gaseous PH2(hmds), name: (bis(trimethylsilyl)amino)phosphine / ωB97X-D3(BJ) / P-H distance (center to ligand) 1.423 Å / P-N distance 1.710 Å / H-P-H angle 92 degrees / H-P-N angle 101 degrees